Relaxed structures from a DFT study of Th substituting for Ir at the Σ9 (221)[1-10] symmetric tilt grain boundary in fcc Ir; one Th atom per 0.45 nm² of boundary, pulled along its normal at 0 K with the lateral lattice held, 76-site bicrystal 5.4 Å across at its narrowest with boundaries 13 Å apart

They can include metastable forms, forms that only their symmetry keeps from distorting, and reference structures, such as a clean host or a free molecule. Many lattices were held, and may come from another functional. Learned potentials proposed many of the starting structures, and made any amorphous part.

A periodic cell (74 Ir and 2 Th atoms), relaxed in RPBE with the lattice held, which leaves a tensile stress of 16.5 GPa along z:
76
Lattice="5.4985 0 0 2.7493 8.2478 0 0 0 29.4016" pbc="T T T"
Ir 5.483 3.456 0.74
Ir 4.54 5.755 1.561
Ir 2.918 8 1.801
Ir 5.695 8.041 2.244
Ir 1.4 1.971 2.817
Ir 5.648 4.204 3.323
Ir 2.919 4.337 3.505
Ir 4.292 6.622 4.074
Ir 7.064 6.641 4.11
Ir 2.942 0.677 4.781
Ir 5.666 0.659 4.798
Ir 1.538 2.974 5.342
Ir 4.304 2.958 5.417
Ir 2.94 5.271 6.068
Ir 5.688 5.25 6.121
Ir 4.313 7.54 6.786
Ir 7.061 7.556 6.777
Ir 2.936 1.601 7.41
Ir 5.68 1.613 7.404
Ir 1.558 3.867 8.095
Ir 4.31 3.869 8.121
Ir 2.933 6.167 8.709
Ir 5.674 6.156 8.766
Ir 1.546 0.232 9.409
Ir 4.302 0.223 9.407
Ir 5.688 2.522 10.105
Ir 2.93 2.504 10.188
Ir 4.31 4.806 10.741
Ir 7.045 4.804 10.735
Ir 2.925 7.126 11.407
Ir 5.676 7.102 11.388
Ir 1.56 1.148 12.096
Ir 4.325 1.143 12.068
Ir 3.059 3.389 12.836
Ir 4.322 5.724 13.303
Ir 6.958 5.732 13.277
Ir 2.931 7.877 14.12
Th 5.961 3.034 14.439
Ir 2.748 4.787 15.443
Ir 3.687 2.483 16.256
Ir 5.311 0.239 16.504
Ir 2.534 0.196 16.941
Ir 6.83 6.265 17.513
Ir 2.582 4.033 18.023
Ir 5.311 3.9 18.201
Ir 1.166 1.596 18.805
Ir 3.938 1.615 18.769
Ir 2.564 7.578 19.494
Ir 5.288 7.56 19.477
Ir 6.692 5.263 20.039
Ir 3.926 5.28 20.114
Ir 2.542 2.987 20.817
Ir 5.29 2.966 20.764
Ir 1.169 0.682 21.474
Ir 3.917 0.698 21.482
Ir 2.55 6.625 22.1
Ir 5.295 6.637 22.106
Ir 3.92 4.368 22.817
Ir 6.673 4.37 22.791
Ir 5.298 2.07 23.405
Ir 2.557 2.081 23.462
Ir 3.929 8.015 24.105
Ir 6.685 8.006 24.105
Ir 2.543 5.716 24.801
Ir 5.302 5.734 24.883
Ir 1.186 3.434 25.431
Ir 3.921 3.431 25.437
Ir 2.556 1.136 26.085
Ir 5.306 1.111 26.104
Ir 3.906 7.094 26.765
Ir 6.671 7.09 26.792
Ir 5.175 4.847 27.528
Ir 1.273 2.506 27.974
Ir 3.911 2.514 28
Ir 5.303 0.361 28.817
Th 2.273 5.204 29.135

A periodic cell (74 Ir and 2 Th atoms), relaxed in RPBE with the lattice held, which leaves a tensile stress of 18.1 GPa along z:
76
Lattice="5.4985 0 0 2.7493 8.2478 0 0 0 29.2123" pbc="T T T"
Ir 5.412 3.294 0.786
Ir 4.641 5.743 1.424
Ir 3.067 8.024 1.838
Ir 5.871 8.049 2.126
Ir 1.537 1.996 2.741
Ir 5.821 4.249 3.273
Ir 3.098 4.343 3.41
Ir 4.463 6.639 3.953
Ir 7.229 6.652 4.006
Ir 0.328 0.675 4.718
Ir 3.099 0.683 4.7
Ir 1.706 2.988 5.258
Ir 4.465 2.966 5.352
Ir 3.101 5.282 5.986
Ir 5.848 5.269 6.029
Ir 4.473 7.556 6.719
Ir 7.223 7.565 6.705
Ir 3.096 1.619 7.341
Ir 5.84 1.623 7.338
Ir 1.717 3.884 8.027
Ir 4.471 3.881 8.057
Ir 3.093 6.186 8.635
Ir 5.836 6.18 8.683
Ir 1.705 0.25 9.35
Ir 4.466 0.246 9.356
Ir 5.853 2.539 10.054
Ir 3.098 2.535 10.167
Ir 1.712 4.839 10.639
Ir 4.47 4.839 10.646
Ir 5.842 7.112 11.324
Ir 3.088 7.137 11.399
Ir 1.731 1.148 12.036
Ir 4.495 1.161 12.034
Ir 3.278 3.273 13.126
Ir 4.503 5.663 13.234
Ir 7.085 5.68 13.197
Ir 3.112 7.794 14.104
Th 6.151 2.931 14.555
Ir 2.832 4.945 15.393
Ir 3.6 2.495 16.028
Ir 5.175 0.215 16.448
Ir 2.37 0.19 16.727
Ir 6.704 6.241 17.344
Ir 2.419 3.988 17.877
Ir 5.143 3.896 18.012
Ir 1.013 1.586 18.607
Ir 3.778 1.599 18.557
Ir 5.142 7.555 19.303
Ir 7.913 7.563 19.32
Ir 6.535 5.25 19.861
Ir 3.777 5.272 19.955
Ir 2.394 2.97 20.631
Ir 5.141 2.957 20.589
Ir 1.019 0.673 21.307
Ir 3.769 0.682 21.321
Ir 2.402 6.616 21.941
Ir 5.146 6.619 21.944
Ir 6.525 4.354 22.629
Ir 3.772 4.358 22.66
Ir 5.15 2.053 23.237
Ir 2.406 2.058 23.286
Ir 3.777 7.993 23.959
Ir 6.537 7.989 23.952
Ir 2.39 5.7 24.658
Ir 5.145 5.704 24.77
Ir 3.773 3.399 25.248
Ir 6.531 3.4 25.242
Ir 2.401 1.127 25.927
Ir 5.155 1.102 26.001
Ir 3.748 7.078 26.637
Ir 6.512 7.09 26.639
Ir 4.965 4.966 27.731
Ir 1.158 2.559 27.8
Ir 3.742 2.575 27.837
Ir 5.134 0.446 28.706
Th 2.093 5.307 29.159

A periodic cell (76 Ir atoms), relaxed in r2SCAN with the lattice held, which leaves a compressive stress of 0.1 GPa along z:
76
Lattice="5.4485 0 0 2.7242 8.1727 0 0 0 25.0078" pbc="T T T"
Ir 4.766 6.185 0.55
Ir 7.49 6.185 0.55
Ir 0.679 0.2 1.174
Ir 3.403 0.2 1.174
Ir 2.043 2.541 1.724
Ir 4.767 2.54 1.724
Ir 3.403 4.767 2.412
Ir 6.128 4.767 2.412
Ir 4.765 7.035 3.067
Ir 7.489 7.035 3.067
Ir 0.68 1.146 3.683
Ir 3.404 1.146 3.683
Ir 2.042 3.405 4.319
Ir 4.766 3.405 4.319
Ir 3.404 5.677 4.988
Ir 6.128 5.677 4.988
Ir 4.765 7.97 5.617
Ir 7.49 7.97 5.617
Ir 3.404 2.045 6.254
Ir 6.128 2.045 6.254
Ir 2.042 4.294 6.891
Ir 4.766 4.294 6.891
Ir 3.403 6.586 7.521
Ir 6.128 6.586 7.521
Ir 2.041 0.686 8.189
Ir 4.766 0.686 8.189
Ir 3.403 2.945 8.826
Ir 6.128 2.945 8.826
Ir 2.043 5.228 9.441
Ir 4.767 5.228 9.441
Ir 3.404 7.497 10.096
Ir 6.128 7.497 10.096
Ir 2.041 1.551 10.782
Ir 4.765 1.551 10.783
Ir 3.404 3.89 11.336
Ir 6.129 3.89 11.336
Ir 2.042 6.079 11.958
Ir 4.766 6.079 11.958
Ir 0.68 1.989 13.054
Ir 3.404 1.989 13.054
Ir 4.766 7.973 13.678
Ir 7.491 7.973 13.678
Ir 3.403 5.633 14.228
Ir 6.127 5.633 14.227
Ir 2.042 3.407 14.916
Ir 4.766 3.407 14.916
Ir 0.681 1.139 15.571
Ir 3.405 1.139 15.571
Ir 4.766 7.028 16.187
Ir 7.49 7.028 16.187
Ir 3.404 4.769 16.823
Ir 6.128 4.769 16.823
Ir 2.041 2.497 17.491
Ir 4.766 2.497 17.492
Ir 0.68 0.204 18.121
Ir 3.404 0.204 18.121
Ir 4.766 6.129 18.758
Ir 7.49 6.129 18.758
Ir 3.403 3.881 19.395
Ir 6.128 3.88 19.395
Ir 2.042 1.588 20.025
Ir 4.766 1.588 20.025
Ir 3.404 7.489 20.693
Ir 6.128 7.489 20.693
Ir 2.042 5.229 21.329
Ir 4.766 5.229 21.329
Ir 3.403 2.946 21.945
Ir 6.127 2.946 21.945
Ir 2.041 0.678 22.6
Ir 4.766 0.678 22.6
Ir 3.405 6.623 23.286
Ir 6.129 6.623 23.287
Ir 2.041 4.284 23.84
Ir 4.766 4.285 23.839
Ir 3.404 2.095 24.462
Ir 6.128 2.095 24.462

A periodic cell (76 Ir atoms), relaxed in r2SCAN with the lattice held, which leaves a tensile stress of 15.4 GPa along z:
76
Lattice="5.4485 0 0 2.7242 8.1727 0 0 0 25.758" pbc="T T T"
Ir 4.766 6.162 0.57
Ir 7.491 6.161 0.57
Ir 0.681 0.199 1.26
Ir 3.405 0.199 1.26
Ir 2.043 2.52 1.791
Ir 4.767 2.519 1.793
Ir 3.404 4.759 2.511
Ir 6.129 4.759 2.511
Ir 4.766 7.025 3.17
Ir 7.49 7.025 3.17
Ir 0.681 1.139 3.814
Ir 3.405 1.139 3.814
Ir 2.043 3.4 4.461
Ir 4.767 3.4 4.461
Ir 3.405 5.672 5.145
Ir 6.129 5.672 5.145
Ir 4.766 7.962 5.786
Ir 7.49 7.962 5.786
Ir 0.68 2.041 6.441
Ir 3.404 2.041 6.441
Ir 2.043 4.293 7.096
Ir 4.767 4.293 7.096
Ir 3.404 6.583 7.738
Ir 6.128 6.583 7.737
Ir 2.042 0.682 8.421
Ir 4.766 0.682 8.421
Ir 3.404 2.943 9.069
Ir 6.128 2.943 9.069
Ir 2.043 5.23 9.712
Ir 4.767 5.23 9.712
Ir 3.404 7.496 10.371
Ir 6.129 7.496 10.371
Ir 2.041 1.563 11.09
Ir 4.766 1.563 11.09
Ir 3.404 3.883 11.622
Ir 6.128 3.883 11.622
Ir 2.043 6.093 12.312
Ir 4.767 6.093 12.312
Ir 0.68 2.007 13.449
Ir 3.405 2.007 13.449
Ir 4.766 7.969 14.139
Ir 7.49 7.969 14.139
Ir 3.404 5.649 14.672
Ir 6.128 5.649 14.67
Ir 2.042 3.409 15.39
Ir 4.767 3.409 15.39
Ir 0.681 1.143 16.049
Ir 3.405 1.143 16.049
Ir 4.766 7.029 16.693
Ir 7.49 7.029 16.693
Ir 3.404 4.768 17.34
Ir 6.128 4.768 17.34
Ir 2.042 2.496 18.024
Ir 4.766 2.496 18.024
Ir 0.681 0.207 18.666
Ir 3.405 0.207 18.666
Ir 2.042 6.127 19.32
Ir 4.767 6.127 19.32
Ir 3.404 3.875 19.975
Ir 6.128 3.875 19.975
Ir 2.043 1.586 20.616
Ir 4.767 1.586 20.617
Ir 3.405 7.486 21.3
Ir 6.129 7.486 21.3
Ir 2.043 5.225 21.947
Ir 4.767 5.225 21.947
Ir 3.404 2.939 22.592
Ir 6.128 2.939 22.591
Ir 2.042 0.672 23.25
Ir 4.767 0.672 23.25
Ir 3.406 6.605 23.969
Ir 6.13 6.605 23.97
Ir 2.043 4.285 24.502
Ir 4.767 4.285 24.501
Ir 3.404 2.075 25.191
Ir 6.129 2.075 25.191

A periodic cell (76 Ir atoms), relaxed in r2SCAN with the lattice held, which leaves a tensile stress of 27.0 GPa along z:
76
Lattice="5.4485 0 0 2.7242 8.1727 0 0 0 26.5083" pbc="T T T"
Ir 4.767 6.134 0.593
Ir 7.492 6.134 0.593
Ir 0.683 0.19 1.344
Ir 3.407 0.19 1.344
Ir 2.045 2.499 1.862
Ir 4.769 2.498 1.864
Ir 3.407 4.75 2.609
Ir 6.131 4.75 2.609
Ir 4.768 7.018 3.275
Ir 7.493 7.018 3.275
Ir 0.684 1.134 3.943
Ir 3.408 1.134 3.943
Ir 2.046 3.398 4.604
Ir 4.77 3.398 4.603
Ir 3.408 5.67 5.303
Ir 6.132 5.67 5.303
Ir 4.769 7.96 5.953
Ir 7.493 7.96 5.953
Ir 0.684 2.043 6.627
Ir 3.408 2.043 6.627
Ir 2.046 4.299 7.301
Ir 4.771 4.3 7.301
Ir 3.407 6.589 7.951
Ir 6.132 6.589 7.951
Ir 2.045 0.689 8.651
Ir 4.77 0.689 8.652
Ir 3.407 2.953 9.311
Ir 6.131 2.953 9.311
Ir 2.046 5.241 9.979
Ir 4.771 5.241 9.979
Ir 3.408 7.51 10.646
Ir 6.132 7.51 10.646
Ir 2.045 1.589 11.393
Ir 4.77 1.589 11.39
Ir 3.408 3.897 11.911
Ir 6.132 3.897 11.911
Ir 2.047 6.126 12.662
Ir 4.771 6.126 12.662
Ir 0.685 2.04 13.847
Ir 3.409 2.04 13.847
Ir 4.77 7.984 14.598
Ir 7.494 7.984 14.598
Ir 3.407 5.676 15.116
Ir 6.132 5.676 15.118
Ir 2.046 3.425 15.863
Ir 4.77 3.425 15.863
Ir 0.684 1.156 16.529
Ir 3.408 1.156 16.529
Ir 4.769 7.04 17.198
Ir 7.493 7.04 17.198
Ir 3.407 4.776 17.857
Ir 6.131 4.776 17.857
Ir 2.045 2.504 18.558
Ir 4.769 2.504 18.558
Ir 0.684 0.215 19.208
Ir 3.408 0.215 19.207
Ir 2.045 6.131 19.882
Ir 4.769 6.131 19.882
Ir 3.406 3.875 20.556
Ir 6.13 3.875 20.556
Ir 2.045 1.585 21.206
Ir 4.769 1.585 21.206
Ir 3.407 7.486 21.906
Ir 6.131 7.486 21.906
Ir 2.045 5.222 22.566
Ir 4.769 5.222 22.566
Ir 3.406 2.933 23.234
Ir 6.13 2.933 23.234
Ir 2.044 0.664 23.9
Ir 4.769 0.664 23.9
Ir 3.407 6.586 24.647
Ir 6.131 6.586 24.646
Ir 2.045 4.278 25.165
Ir 4.769 4.278 25.165
Ir 3.405 2.049 25.917
Ir 6.129 2.049 25.917

A periodic cell (76 Ir atoms), relaxed in r2SCAN with the lattice held, which leaves a tensile stress of 33.0 GPa along z:
76
Lattice="5.4485 0 0 2.7242 8.1727 0 0 0 27.2585" pbc="T T T"
Ir 2.045 6.069 0.688
Ir 4.771 6.069 0.656
Ir 0.687 0.164 1.428
Ir 3.41 0.168 1.426
Ir 2.049 2.486 1.773
Ir 4.777 2.439 2.071
Ir 3.406 4.724 2.702
Ir 6.139 4.725 2.698
Ir 4.772 7.003 3.382
Ir 7.497 7.003 3.393
Ir 0.693 1.106 4.103
Ir 3.406 1.107 4.095
Ir 2.05 3.387 4.737
Ir 4.774 3.387 4.724
Ir 3.412 5.66 5.469
Ir 6.136 5.658 5.47
Ir 7.497 7.945 6.119
Ir 4.773 7.95 6.135
Ir 0.687 2.041 6.801
Ir 3.41 2.041 6.806
Ir 2.049 4.306 7.489
Ir 4.774 4.296 7.489
Ir 6.135 6.587 8.141
Ir 3.411 6.586 8.167
Ir 4.77 0.696 8.83
Ir 2.052 0.696 8.89
Ir 3.416 2.973 9.499
Ir 6.129 2.968 9.521
Ir 2.051 5.247 10.233
Ir 4.772 5.251 10.248
Ir 3.404 7.538 10.893
Ir 6.144 7.533 10.901
Ir 2.07 1.624 11.552
Ir 4.786 1.557 11.964
Ir 3.411 3.886 12.184
Ir 6.134 3.889 12.196
Ir 7.481 6.163 12.904
Ir 4.77 6.153 12.977
Ir 3.401 2.07 14.275
Ir 6.111 2.088 14.364
Ir 4.768 7.979 15.076
Ir 7.491 7.983 15.067
Ir 6.143 5.65 15.29
Ir 3.422 5.719 15.706
Ir 2.035 3.464 16.373
Ir 4.778 3.463 16.373
Ir 0.683 1.171 17.017
Ir 3.406 1.175 17.009
Ir 7.488 7.07 17.75
Ir 4.772 7.074 17.764
Ir 3.409 4.796 18.368
Ir 6.126 4.794 18.458
Ir 2.045 2.508 19.085
Ir 4.766 2.51 19.112
Ir 0.681 0.237 19.786
Ir 3.407 0.227 19.772
Ir 4.767 6.145 20.461
Ir 7.494 6.144 20.461
Ir 3.406 3.873 21.129
Ir 6.128 3.877 21.142
Ir 2.043 1.592 21.78
Ir 4.769 1.59 21.803
Ir 6.127 7.502 22.529
Ir 3.41 7.502 22.554
Ir 2.046 5.212 23.159
Ir 4.766 5.212 23.159
Ir 3.405 2.941 23.889
Ir 6.129 2.943 23.872
Ir 2.045 0.68 24.581
Ir 4.766 0.681 24.56
Ir 3.409 6.541 25.184
Ir 6.129 6.542 25.198
Ir 2.044 4.291 25.875
Ir 4.769 4.29 25.866
Ir 0.686 2.022 26.619
Ir 3.395 2.014 26.602

A periodic cell (76 Ir atoms), relaxed in PBEsol with the lattice held, which leaves a tensile stress of 0.3 GPa along z:
76
Lattice="5.4219 0 0 2.7109 8.1328 0 0 0 24.8855" pbc="T T T"
Ir 4.743 6.147 0.546
Ir 7.454 6.147 0.546
Ir 0.676 0.192 1.153
Ir 3.387 0.192 1.153
Ir 2.033 2.53 1.708
Ir 4.744 2.53 1.708
Ir 3.387 4.742 2.397
Ir 6.098 4.742 2.397
Ir 4.742 7.002 3.047
Ir 7.452 7.002 3.046
Ir 0.677 1.141 3.656
Ir 3.388 1.141 3.656
Ir 2.032 3.387 4.294
Ir 4.743 3.387 4.294
Ir 3.387 5.648 4.957
Ir 6.098 5.648 4.957
Ir 4.742 7.929 5.583
Ir 7.453 7.929 5.583
Ir 3.387 2.035 6.219
Ir 6.098 2.035 6.219
Ir 2.032 4.274 6.854
Ir 4.743 4.274 6.855
Ir 3.387 6.555 7.481
Ir 6.097 6.555 7.481
Ir 2.031 0.683 8.144
Ir 4.742 0.683 8.144
Ir 3.386 2.93 8.782
Ir 6.097 2.929 8.781
Ir 2.032 5.201 9.391
Ir 4.743 5.201 9.391
Ir 3.387 7.461 10.041
Ir 6.098 7.462 10.041
Ir 2.03 1.54 10.73
Ir 4.741 1.541 10.73
Ir 3.387 3.878 11.285
Ir 6.098 3.878 11.285
Ir 2.031 6.056 11.892
Ir 4.742 6.056 11.892
Ir 0.675 1.988 12.988
Ir 3.387 1.988 12.988
Ir 4.742 7.944 13.597
Ir 7.453 7.943 13.597
Ir 3.386 5.605 14.149
Ir 6.097 5.605 14.15
Ir 2.031 3.394 14.84
Ir 4.742 3.394 14.84
Ir 0.677 1.134 15.49
Ir 3.388 1.134 15.49
Ir 4.742 6.995 16.099
Ir 7.453 6.995 16.099
Ir 3.387 4.749 16.737
Ir 6.098 4.749 16.737
Ir 2.031 2.489 17.4
Ir 4.742 2.489 17.4
Ir 0.676 0.207 18.026
Ir 3.387 0.207 18.026
Ir 4.742 6.102 18.662
Ir 7.454 6.102 18.662
Ir 3.387 3.863 19.297
Ir 6.098 3.863 19.297
Ir 2.032 1.582 19.924
Ir 4.743 1.582 19.924
Ir 3.387 7.454 20.587
Ir 6.098 7.454 20.587
Ir 2.032 5.208 21.224
Ir 4.743 5.208 21.224
Ir 3.386 2.936 21.833
Ir 6.097 2.936 21.834
Ir 2.032 0.677 22.484
Ir 4.743 0.677 22.484
Ir 3.388 6.598 23.174
Ir 6.099 6.598 23.174
Ir 2.031 4.26 23.726
Ir 4.742 4.26 23.726
Ir 3.387 2.083 24.335
Ir 6.098 2.083 24.335

A periodic cell (76 Ir atoms), relaxed in PBEsol with the lattice held, which leaves a tensile stress of 16.2 GPa along z:
76
Lattice="5.4219 0 0 2.7109 8.1328 0 0 0 25.6321" pbc="T T T"
Ir 4.739 6.132 0.568
Ir 7.45 6.132 0.567
Ir 0.673 0.199 1.241
Ir 3.384 0.199 1.241
Ir 2.029 2.517 1.776
Ir 4.74 2.517 1.775
Ir 3.383 4.741 2.498
Ir 6.094 4.741 2.498
Ir 4.738 7 3.151
Ir 7.449 7 3.15
Ir 0.673 1.141 3.788
Ir 3.384 1.141 3.788
Ir 2.028 3.389 4.437
Ir 4.739 3.389 4.437
Ir 3.384 5.651 5.114
Ir 6.095 5.651 5.114
Ir 4.738 7.929 5.753
Ir 7.449 7.929 5.753
Ir 3.383 2.038 6.406
Ir 6.094 2.038 6.406
Ir 2.028 4.281 7.06
Ir 4.739 4.281 7.06
Ir 3.382 6.559 7.699
Ir 6.093 6.559 7.698
Ir 2.027 0.688 8.376
Ir 4.738 0.688 8.376
Ir 3.382 2.936 9.024
Ir 6.093 2.936 9.024
Ir 2.028 5.21 9.662
Ir 4.739 5.21 9.662
Ir 3.383 7.468 10.315
Ir 6.093 7.468 10.315
Ir 2.026 1.56 11.037
Ir 4.737 1.56 11.035
Ir 3.382 3.878 11.572
Ir 6.093 3.878 11.572
Ir 2.027 6.078 12.245
Ir 4.738 6.078 12.245
Ir 0.672 2.011 13.383
Ir 3.383 2.011 13.383
Ir 4.738 7.945 14.057
Ir 7.449 7.944 14.058
Ir 3.382 5.626 14.592
Ir 6.093 5.626 14.592
Ir 2.027 3.402 15.313
Ir 4.738 3.402 15.313
Ir 0.673 1.144 15.967
Ir 3.384 1.144 15.967
Ir 4.738 7.002 16.604
Ir 7.449 7.002 16.604
Ir 3.383 4.754 17.253
Ir 6.094 4.754 17.253
Ir 2.027 2.493 17.93
Ir 4.738 2.493 17.93
Ir 0.673 0.215 18.569
Ir 3.384 0.215 18.569
Ir 4.739 6.105 19.223
Ir 7.45 6.105 19.222
Ir 3.383 3.862 19.876
Ir 6.094 3.862 19.876
Ir 2.029 1.584 20.515
Ir 4.74 1.584 20.515
Ir 3.384 7.455 21.192
Ir 6.095 7.455 21.192
Ir 2.029 5.208 21.841
Ir 4.74 5.208 21.841
Ir 3.383 2.933 22.478
Ir 6.094 2.933 22.478
Ir 2.028 0.675 23.131
Ir 4.739 0.675 23.131
Ir 3.384 6.584 23.853
Ir 6.095 6.584 23.853
Ir 2.028 4.265 24.388
Ir 4.739 4.265 24.388
Ir 3.383 2.065 25.061
Ir 6.094 2.065 25.061

A periodic cell (76 Ir atoms), relaxed in PBEsol with the lattice held, which leaves a tensile stress of 28.2 GPa along z:
76
Lattice="5.4219 0 0 2.7109 8.1328 0 0 0 26.3786" pbc="T T T"
Ir 4.737 6.1 0.589
Ir 7.448 6.1 0.589
Ir 0.672 0.186 1.323
Ir 3.383 0.186 1.324
Ir 2.027 2.491 1.847
Ir 4.738 2.491 1.847
Ir 3.382 4.727 2.595
Ir 6.093 4.727 2.595
Ir 4.737 6.987 3.255
Ir 7.448 6.987 3.255
Ir 0.672 1.131 3.916
Ir 3.383 1.131 3.916
Ir 2.027 3.382 4.578
Ir 4.738 3.382 4.578
Ir 3.383 5.643 5.27
Ir 6.093 5.643 5.27
Ir 4.737 7.921 5.918
Ir 7.447 7.921 5.918
Ir 3.382 2.036 6.591
Ir 6.093 2.036 6.59
Ir 2.027 4.283 7.263
Ir 4.738 4.283 7.263
Ir 3.381 6.56 7.911
Ir 6.092 6.56 7.911
Ir 2.026 0.69 8.603
Ir 4.737 0.69 8.603
Ir 3.381 2.94 9.265
Ir 6.092 2.94 9.265
Ir 2.027 5.217 9.926
Ir 4.738 5.217 9.927
Ir 3.381 7.477 10.585
Ir 6.092 7.477 10.586
Ir 2.026 1.58 11.336
Ir 4.736 1.58 11.334
Ir 3.381 3.886 11.858
Ir 6.092 3.886 11.857
Ir 4.738 6.104 12.592
Ir 7.449 6.104 12.592
Ir 3.383 2.037 13.778
Ir 6.094 2.037 13.778
Ir 4.737 7.952 14.512
Ir 7.448 7.952 14.513
Ir 3.381 5.646 15.034
Ir 6.092 5.647 15.037
Ir 2.026 3.41 15.784
Ir 4.737 3.411 15.784
Ir 0.671 1.151 16.444
Ir 3.382 1.151 16.443
Ir 4.736 7.007 17.105
Ir 7.447 7.007 17.106
Ir 3.381 4.756 17.767
Ir 6.092 4.756 17.766
Ir 2.026 2.494 18.459
Ir 4.737 2.494 18.459
Ir 0.672 0.217 19.108
Ir 3.383 0.217 19.108
Ir 4.738 6.102 19.779
Ir 7.448 6.102 19.78
Ir 3.381 3.855 20.452
Ir 6.092 3.855 20.452
Ir 2.027 1.577 21.1
Ir 4.738 1.577 21.1
Ir 3.383 7.449 21.792
Ir 6.093 7.449 21.792
Ir 2.028 5.198 22.454
Ir 4.738 5.198 22.454
Ir 3.382 2.921 23.116
Ir 6.093 2.921 23.115
Ir 2.027 0.661 23.775
Ir 4.738 0.661 23.775
Ir 3.383 6.558 24.525
Ir 6.094 6.558 24.523
Ir 2.027 4.253 25.047
Ir 4.738 4.252 25.047
Ir 3.382 2.034 25.782
Ir 6.093 2.034 25.781

A periodic cell (76 Ir atoms), relaxed in PBEsol with the lattice held, which leaves a tensile stress of 35.1 GPa along z:
76
Lattice="5.4219 0 0 2.7109 8.1328 0 0 0 27.1252" pbc="T T T"
Ir 2.029 6.067 0.625
Ir 4.75 6.052 0.682
Ir 0.673 0.177 1.418
Ir 3.385 0.175 1.407
Ir 4.734 2.504 1.7
Ir 2.021 2.445 2.033
Ir 3.393 4.694 2.706
Ir 6.087 4.695 2.701
Ir 4.739 6.968 3.359
Ir 7.451 6.966 3.363
Ir 0.67 1.106 4.068
Ir 3.388 1.108 4.061
Ir 2.027 3.363 4.691
Ir 4.743 3.37 4.773
Ir 3.383 5.634 5.422
Ir 6.099 5.634 5.44
Ir 4.74 7.905 6.095
Ir 7.45 7.915 6.086
Ir 0.677 2.03 6.774
Ir 3.383 2.03 6.776
Ir 2.031 4.287 7.457
Ir 4.742 4.277 7.463
Ir 3.387 6.558 8.11
Ir 6.093 6.558 8.125
Ir 4.744 0.688 8.777
Ir 2.026 0.695 8.86
Ir 3.388 2.951 9.487
Ir 6.091 2.952 9.483
Ir 2.031 5.223 10.192
Ir 4.742 5.226 10.187
Ir 3.377 7.497 10.849
Ir 6.105 7.497 10.843
Ir 2.023 1.613 11.514
Ir 4.735 1.555 11.847
Ir 3.387 3.884 12.141
Ir 6.096 3.882 12.133
Ir 4.745 6.121 12.931
Ir 7.465 6.14 12.868
Ir 3.391 2.077 14.24
Ir 6.092 2.071 14.204
Ir 4.735 7.955 14.983
Ir 7.447 7.954 14.967
Ir 3.374 5.635 15.3
Ir 6.078 5.685 15.595
Ir 2.029 3.434 16.273
Ir 4.729 3.431 16.264
Ir 0.67 1.163 16.92
Ir 3.379 1.158 16.928
Ir 4.729 7.024 17.635
Ir 7.45 7.021 17.62
Ir 3.381 4.762 18.306
Ir 6.088 4.764 18.274
Ir 2.023 2.494 18.984
Ir 4.735 2.496 19.001
Ir 0.669 0.217 19.657
Ir 3.38 0.22 19.651
Ir 4.735 6.098 20.335
Ir 7.446 6.098 20.338
Ir 3.379 3.843 21.022
Ir 6.09 3.847 21.017
Ir 2.024 1.569 21.689
Ir 4.736 1.568 21.673
Ir 3.378 7.432 22.4
Ir 6.092 7.435 22.364
Ir 2.02 5.171 23.036
Ir 4.741 5.176 23.054
Ir 3.377 2.905 23.746
Ir 6.091 2.9 23.754
Ir 2.029 0.629 24.401
Ir 4.729 0.633 24.409
Ir 3.369 6.511 25.075
Ir 6.085 6.566 25.386
Ir 2.024 4.244 25.691
Ir 4.736 4.242 25.707
Ir 3.388 1.987 26.433
Ir 0.668 1.994 26.47

A periodic cell (76 Ir atoms), relaxed in PBEsol with the lattice held, which leaves a tensile stress of 35.9 GPa along z:
76
Lattice="5.4219 0 0 2.7109 8.1328 0 0 0 27.3119" pbc="T T T"
Ir 2.035 6.068 0.638
Ir 4.759 6.045 0.732
Ir 0.674 0.182 1.448
Ir 3.387 0.178 1.436
Ir 4.731 2.511 1.661
Ir 2.018 2.439 2.087
Ir 3.396 4.687 2.739
Ir 6.087 4.688 2.738
Ir 4.741 6.966 3.392
Ir 7.453 6.962 3.394
Ir 0.672 1.098 4.123
Ir 3.391 1.102 4.11
Ir 2.028 3.361 4.723
Ir 4.745 3.368 4.832
Ir 3.385 5.634 5.467
Ir 6.101 5.633 5.491
Ir 7.452 7.912 6.135
Ir 4.743 7.901 6.15
Ir 0.68 2.028 6.826
Ir 3.384 2.028 6.826
Ir 2.033 4.288 7.503
Ir 4.744 4.276 7.516
Ir 3.389 6.555 8.163
Ir 6.095 6.555 8.184
Ir 4.746 0.687 8.821
Ir 2.027 0.695 8.93
Ir 3.39 2.954 9.54
Ir 6.093 2.957 9.531
Ir 2.033 5.222 10.261
Ir 4.744 5.227 10.259
Ir 3.377 7.5 10.914
Ir 6.108 7.501 10.911
Ir 2.02 1.615 11.564
Ir 4.731 1.545 11.993
Ir 3.389 3.876 12.215
Ir 6.098 3.873 12.206
Ir 2.054 6.145 12.917
Ir 4.753 6.116 13.022
Ir 6.092 2.069 14.322
Ir 3.394 2.08 14.385
Ir 4.732 7.946 15.111
Ir 7.444 7.947 15.091
Ir 3.365 5.623 15.349
Ir 6.067 5.687 15.745
Ir 2.028 3.438 16.405
Ir 4.725 3.433 16.395
Ir 0.668 1.163 17.045
Ir 3.375 1.155 17.059
Ir 4.725 7.028 17.787
Ir 7.448 7.022 17.764
Ir 6.084 4.761 18.406
Ir 3.379 4.76 18.455
Ir 2.02 2.488 19.122
Ir 4.732 2.491 19.147
Ir 0.666 0.213 19.805
Ir 3.377 0.219 19.8
Ir 4.733 6.093 20.48
Ir 7.444 6.094 20.486
Ir 3.376 3.836 21.166
Ir 6.087 3.841 21.162
Ir 2.021 1.566 21.843
Ir 4.733 1.565 21.82
Ir 6.09 7.429 22.511
Ir 3.374 7.426 22.56
Ir 2.016 5.16 23.178
Ir 4.738 5.166 23.204
Ir 3.374 2.9 23.908
Ir 6.089 2.893 23.92
Ir 2.027 0.618 24.562
Ir 4.725 0.624 24.572
Ir 3.358 6.5 25.219
Ir 6.077 6.564 25.614
Ir 2.021 4.243 25.856
Ir 4.733 4.24 25.875
Ir 0.667 1.984 26.64
Ir 3.391 1.974 26.584
